formula; space group; case; theory; remark; result
Al₃Sc (scandium trialuminide); Pm3̄m; interstitial Br (Brᵢ) diffusion, Br replacing Al at rest, the Al atom kicked out, gas reference HBr and H₂ at 1 bar each, dilute, no compounds formed; r²SCAN+rVV10 + harmonic transition-state theory on rescaled r²SCAN geometries and vibrations; "not checked against measurements; the small cell strains the saddle, raising its energy"; "common logarithm of the permeability coefficient in atoms per metre per second at 100 °C -66.3; common logarithm of the permeability coefficient in atoms per metre per second at 400 °C -29.2; common logarithm of the permeability coefficient in atoms per metre per second at 800 °C -11.9"
heavily doped InSb (F-43m) with 1.56% substitution of Sb by S ([S] = 2.3×10²⁰ cm⁻³); -; periodic doping, neutral charge state, lattice vectors held at pristine r2SCAN+rVV10 values, SOC off; LAK on r²SCAN geometries; the same calculation in HSE06 missed its lab check; calculated ΔEg (undoped host, same electron density, jellium background) -0.003 eV
pristine Si(001)(2×1); -; band of the bend of SiH bonded to three Si (2 modes per cell) at the reacting site after the step H2O(g) → OH* + H* (at the two atoms of one dimer (bare Si and bare Si)), simulation cell of 2.4 nm²; r²SCAN+rVV10; "not checked against measurements; the product may have lower forms"; out-of-plane IR intensity per cell 0.6 km/mol
heavily germanium-doped AlAs (F-43m, 1.4×10²¹ dopant atoms/cm³ on 6.25% of the arsenic sites); -; periodically doped with neutral impurities, r2SCAN cell parameters from before doping, excluding SOC; TASK on r²SCAN geometries; not checked against measurements; "spectral weight retained by the unfolded band at EF 59 %; Ge character of the band at the Fermi surface 24 %; replaced-atom character of the undoped band at the Fermi surface 5.2 %"
alpha-gallium mononitride; -; substitutional Os on the Ga site, charge 0, spin 1/2, about Cs symmetry, nucleus: Ga with 4 N at 1.95 to 1.96 Å, 3.19 Å from the atom with the most spin, mean of 2 alike; r²SCAN on HSE06 geometries; -; "CQ(⁶⁹Ga) -3.11 MHz; local spin population from Voronoi analysis 0.005 electrons"
h-boron nitride; -; B–Si complex (B(N)–Si(B)), at the measured lattice, charge 0, spin 1/2, about Cs symmetry, nucleus: N with 3 B at 1.43 to 1.46 Å, 2.73 Å from the atom with the most spin, mean of 2 alike; r²SCAN on HSE06 geometries; -; "e²Qq/h (¹⁴N) 0.47 MHz; local spin population from Voronoi analysis 0.017 electrons"
non-crystalline In–Ga–Zn oxide with [In]:[Ga]:[Zn] = 5:1:6; -; "O atom (bonded to 1 Ga and 3 Zn; 3.68 Å from the defect) at an O vacancy (charge 0; the missing O was bonded to 2 In and 2 Zn; nearest metals In at 1.8 Å, In at 1.9 Å, Zn at 2.0 Å, Zn at 2.6 Å and Ga at 3.7 Å)"; HSE06 on r²SCAN geometries; "such values missed their lab check; a learned potential made the glass"; electric quadrupole coupling constant C_Q of the O-17 nucleus -1.89 MHz
a-InGaZnO₄ obtained at a quenching rate of 3 K ps⁻¹; -; O atom (bonded to 2 In and 1 Zn at 1.87 to 2.10 Å), defect-free quenched configuration #6; r2SCAN; "such values missed their lab check; a learned potential made the glass"; "electric quadrupole coupling constant C_Q of the O-17 nucleus 3.54 MHz; asymmetry parameter η of the electric field gradient tensor 0.32"
a single Mg adatom on bare CoSi2(111), ending in a Si-Co-Si trilayer; -; -; transition-state theory on r²SCAN+rVV10; this method missed its lab check on barriers; "site-to-site jump frequency per path along the easiest direction at 25 °C 0.27 s⁻¹; site-to-site jump frequency per path along the easiest direction at 100 °C 130 s⁻¹; site-to-site jump frequency per path along the easiest direction at 250 °C 160000 s⁻¹; site-to-site jump frequency per path along the easiest direction at 400 °C 8.3e+06 s⁻¹"
monoclinic zirconium(IV) oxide; P2₁/c; Ta interstitial; r2SCAN; "the spin is unsure; a lower state may be missing"; "no. of unpaired e⁻ (charge -1) 0.0; Ta local moment for q = 0 (PAW sphere) 0.27 Bohr magnetons"
fluorinated (111) surface of cubic bixbyite Y₂O₃, 3.1 F atoms/nm²; -; ligand transfer F* + SiCl2(CH3)2 → Cl* + SiFCl(CH3)2, which hands Cl to a top Y atom (originally bonded to 3 O and 3 F), cell area 1.94 nm²; ωB97M-V//r²SCAN+rVV10; "r2SCAN+rVV10 missed its lab check on barriers; the reagent may bind far more strongly at the surface's O"; "intrinsic barrier from the adsorbed state 1.12 eV; largest cumulative energy rise from any state to a later one on the reaction and desorption pathway 1.12 eV"
α-quartz germanium(IV) oxide; -; Hf–vacancy complex (Hf(Ge)–V(O)), charge +2, atom: O with 3 Ge at 1.87 to 1.93 Å, 1.9 Å from the defect; HSE06 ΔSCF on r²SCAN geometries; such values missed their lab check; O 1s core-level shift relative to the perfect crystal 2.44 eV
the reaction Ni(CO)4(g) + 4 N2O(g) → Ni(s) + 4 CO2(g) + 4 N2(g); -; -; rev-vdW-DF2; this method missed its lab check, putting depositions too far uphill; "ΔE_rxn (electronic) -11.03 eV; Gibbs free energy of reaction at 200 °C and 1 bar partial pressure of each gas -12.85 eV; Gibbs free energy of reaction at 300 °C and 1 bar partial pressure of each gas -13.20 eV; Gibbs free energy of reaction at 400 °C and 1 bar partial pressure of each gas -13.56 eV"
silicon-doped Zn₂SnO₄ (P₄₁₂₂) (Si on 3.12% of Zn sites, 7.7 × 10²⁰ Si atoms per cm³); -; ordered neutral dopants, site CN = 4 (O neighbors), undoped-host lattice (r2SCAN), site sym. 2, w/o SOC; TASK on r²SCAN geometries; "not checked against measurements; another form is close in energy, and other methods may prefer it"; n/ND 2
initially bare rutile-phase SnO₂(110) with O replaced by Br (2 Br per O) at an areal density of 0.8 O nm⁻²; -; reaction O(surface) + 2 HBr(g) → 2 Br(surface) + H2O(g), cell area 1.29 nm²; RPBE//r²SCAN+rVV10; "not checked against measurements; sensitive to the slab's thickness"; coverage-averaged reaction energy, 0 → this coverage -1.53 eV
WSi₂ (tungsten silicide); I4/mmm; He interstitial, lowest-energy site, He coordinated by 4 Si; r2SCAN; -; "Bader charge on He -0.28 e; Bader atomic volume of helium 3.4 Å³"
a-SiO₂ surface with an areal OH density of 4.1 × 10¹⁴ cm⁻²; -; "reaction (O)2Sn(NMe2)2* + H2O → (O)2Sn(NMe2)(OH)* + HNMe2 (co-reactant's ligand exchange; following O-H* + Sn(NMe2)4 → O-Sn(NMe2)3* + HNMe2 and then O-H* + O-Sn(NMe2)3* → (O)2Sn(NMe2)2* + HNMe2; the grafted Sn is bonded to two O of the surface), simulation cell of area 1.45 nm²"; r²SCAN+rVV10; one patch of a glass that a learned potential made; "energy of the slab's highest occupied state with respect to vacuum prior to reaction -5.63 eV; lowest unoccupied energy level of the starting slab with respect to vacuum -2.36 eV; change in the slab's outward dipole per supercell on going from the initial surface to the saddle point -0.21 e Å"
a-Si₃N₄ with 4.3 NH₂/nm² and 4.3 NH/nm²; -; etch step (*N)3SiF + HF(g) → (*N)2SiF2 + *NH (HF breaking the Si-N back bond, with a neighbouring group of the surface as the proton's relay), at the silicon atom that originally has one 1.60 Å Si-F bond and 1.73, 1.76 and 1.78 Å Si-N bonds, losing the 1.78 Å bond, 1.16 nm² per cell; r²SCAN+rVV10; "its edge-sharing tetrahedra may be unusually reactive; one patch of a glass that a learned potential made; one site of one small amorphous model; the surface is metastable, as it has a lower form"; change in the slab's outward dipole per simulation cell from the unreacted surface to the products before desorption -0.06 e Å
(0001) face of alpha-phase Al₂O₃, hydroxylated to 5.1 terminally bound and 5.1 bridge-bonded OH per nm²; -; "C atom (in C9H24HfN3; bonded to 3 H and C; one of 3 alike) of the adsorbed product of the step O-H* + Hf(NEtMe)4 → O-Hf(NEtMe)3* + HNEtMe, adsorbed at a surface density of 0.73 × 10¹⁴ per cm²"; HSE06 ΔSCF on r²SCAN+rVV10 geometries; "not checked against measurements; the product may have lower forms"; C 1s XPS chemical shift with respect to C bonded to 3 H and one C in gaseous tetrakis(ethylmethylamido)hafnium -0.40 eV
non-crystalline In-Zn oxide of metal composition In:Zn = 1:3; -; "O atom (bonded to 2 In and 2 Zn; 2.61 Å from the defect) at interstitial H (charge -1; as a hydroxyl; nearest metals Zn at 2.4 Å, Zn at 2.7 Å, Zn at 2.7 Å, In at 2.8 Å and In at 2.9 Å)"; r2SCAN; "not checked against measurements; a learned potential made the glass; it may ionize in a larger cell; metals trap two of the electrons, and in HSE06 such forms are almost never as stable as charge +1; includes a lasting rearrangement of the glass; without the cell's charged background, about 0.2 eV higher per unit of positive charge; with the core hole its sign may differ"; "O 1s XPS binding energy shift (initial-state approximation) referenced to the mean of all O sites in the defect-free film 0.11 eV; O 1s binding energy shift without final-state effects, relative to the same atom in the absence of the defect -0.09 eV"
gas-phase reaction of IrH(PF₃)₃ with CH₄ giving the oxidative-addition product IrH₂(CH₃)(PF₃)₃; -; -; PBE0-D3(BJ)//ωB97X-D3(BJ); the same calculation in ωB97M-V missed its lab check on activation energies; activation enthalpy ΔH‡ at 298 K for the singlet pathway from isolated reactants 43.9 kJ/mol
Ta(CH₃OH)(CH₃O)(NH₂)* → Ta(CH₃O)(NH₂)* + CH₃OH* on the N-terminated ε-TaN(101̄1) surface; -; -; harmonic transition-state theory on optB88-vdW//rev-vdW-DF2; the same calculation in rev-vdW-DF2 missed its lab check on barriers; "log10 k_fwd (s⁻¹) at 200 °C 7.8; log10 k_fwd (s⁻¹) at 300 °C 9.0; log10 k_fwd (s⁻¹) at 400 °C 9.8; log10 of the backward rate constant in site⁻¹ s⁻¹ at 300 °C and unit coverages 4.8"
substitutional Si on the S site in freestanding 1T-PtS₂ monolayer; -; -; HSE06; "the same atoms are lower as another defect; a hybrid suits the metal reservoir poorly; not checked against measurements"; formation energy when neutral (from diamond-structure Si and α-S) 1.39 eV
interstitial S atom beneath the PtSi(011) surface with Si termination; -; b < a < c setting, S coverage 1.3 nm⁻², lowest-energy site ≤ 2.37 Å deep; r²SCAN+rVV10 on rescaled rev-vdW-DF2 geometries; "the same calculation in rev-vdW-DF2 missed its lab check on pure metals; a host atom moved far off its site; metastable, as a structure with a displaced host atom lies lower"; "energy of absorption of sulfur with respect to gaseous H₂S minus H₂ (negative when exothermic) 3.31 eV; energy difference ΔE with respect to S at the surface adsorption site 4.34 eV"
wurtzite AlN alloyed with Mg and Mo at 37.5% and 12.5% of the cation sites, respectively; -; no applied stress, one quasirandom Al₂₄Mg₁₈Mo₆N₄₈ supercell, single-domain homogeneous reversal by way of the h-BN-type structure; r2SCAN; "not checked against measurements; an electronic state is unsure; a structure has almost no gap, so the k-mesh may be too coarse; a structure wasn't relaxed in its final electronic state; sensitive to the k-mesh or electronic state"; "polarization switching barrier 42.8 meV per formula unit; relative energy of the reversed state (initial state = 0, dopants not redistributed) 22.8 meV per formula unit"
HfSiO₄ (hafnium(IV) silicate); I4₁/amd; Al–F complex (Al(Si)–F(O)), charge +1, spin 1/2, about C1 symmetry, nucleus: Si with 4 O at 1.63 Å, 3.28 Å from the atom with the most spin; HSE06; the isotropic part lacks core polarization; "²⁹Si principal hyperfine coupling constant (smallest in magnitude) 1.62 MHz; middle principal silicon-29 HFC value by magnitude 2.47 MHz; ²⁹Si principal hyperfine coupling constant of largest magnitude 2.73 MHz"
bixbyite diindium trioxide; Ia3̄; Ga–Mo complex (Ga(In)–Mo(In)), charge +2, spin 1/2, on the In site with 6 O at a mean 2.19 Å and the In site with 6 O at a mean 2.19 Å, about C1 symmetry, nucleus: O with 1 Mo at 1.95 Å and 3 In at 2.29 to 2.32 Å, 1.95 Å from the atom with the most spin; DD-PBE0 on HSE06 geometries; -; "isotropic hyperfine parameter a for ¹⁷O -3.19 MHz; A_dip(¹⁷O) (A∥ = A_iso + 2A_dip) -7.77 MHz; CQ(¹⁷O) 2.46 MHz; local spin population from Voronoi analysis 0.050 electrons"
4H-SiC(0001):OH, with a 1:1 ratio of OH to top-layer Si atoms; -; ordered monolayer of the silanetriol C11H24O3Si (O-H* + R-Si(OH)3 → O-Si(OH)2R* + H2O, R = undec-10-enyl), grafting density 4.07 molecules/nm², 1 per simulation cell; rev-vdW-DF2; "this kind of calculation missed its lab check; on the hexagonally stacked one of this polytype's two terraces; such tilts were far too large; the silanes aren't cross-linked"; chain tilt angle from the surface normal 42 degrees
the reaction Co(acac)2* → Co(CH3C(O)CHC(CH2)O)(acac)* + H* on Co/Si-terminated CoSi(100) precovered with 1.9 acac per nm²; -; 1.56 nm² cell, acac: acetylacetonate; harmonic transition-state theory on r²SCAN+rVV10//rev-vdW-DF2; "the same calculation in rev-vdW-DF2 missed its lab check on clean surfaces' barriers; the energy of spin polarization is rev-vdW-DF2's; the slab's lower magnetic state isn't used; may be too fast, as any rise to the separated fragments isn't counted; may be off by tenths of an eV, from the treatment of spin; may be bound too weakly, as this method favours another spin"; "log10 k_fwd (s⁻¹) at 200 °C 2.8; log10 k_fwd (s⁻¹) at 300 °C 4.3; log10 k_fwd (s⁻¹) at 400 °C 5.4"
hydroxylated anatase TiO₂(001) with 4.7 terminal OH/nm²; -; reaction O-H* + ZrCl4 → O-ZrCl3* + HCl (first ligand exchange), surface supercell of 1.28 nm²; r²SCAN+rVV10; -; d(Zr-O) of the new bond, product 1.94 Å
H₃O⁺-assisted cleavage of the Si–N bond by H₃PO₄ in water for the Si(CH₃)(NH₂)₂-NHSiH₃ cluster model of SiCN; -; 1 M pre-complexed etchant, +3 explicit H2O, associative route; B3LYP-D4/C-PCM; "this method missed its lab check; probably overstates the barrier, as another protonated group would leave first; ωB97M-V's Si-N barriers are far below those from measured etch rates"; Gibbs free energy increase at 25 °C between the two points that define the ωB97M-V barrier 28.8 kJ/mol
adsorbed SiH₃SiH₂ on Si-terminated TaSi₂(101̄2) carrying 9.2 pre-adsorbed Cl per nm²; -; A = 1.53 nm²; optB88-vdW//rev-vdW-DF2; "the same calculation in rev-vdW-DF2 missed its lab check on clean surfaces; the surface itself rearranges; the layer rearranges into a higher form than its reference, and a lower one may exist; the layer has a lower arrangement that the search missed; may include a further rebuilding of the surface; the layer is metastable"; formation energy (reference species: SiH₄(g), H₂(g)) 0.59 eV